Simulation summary

PBEsol predicts that NiCu [C2/m] has a cell parameter a of 8.197 Å, a lattice parameter b of 2.476 Å, a c-axis lattice parameter of 4.308 Å, a theoretical density of 9.427 g/cm^3, an average nearest-neighbour interatomic distance of 2.439 Å and a β (conventional cell) of 99.97 deg.
PBE predicts that the (001) surface plane of orthorhombic InLaO3 [#62] (d_slab = 11.5 Å) has a surface energy σ of 1.0 J/m².